Calculated properties

| compound | system | theory | valence band maximum below the vacuum level [eV] |
|---|---|---|---|
| pyrite-type magnesium ditelluride(110) | thickness t = 12.4 Å | DFT-LDA | 5.01 |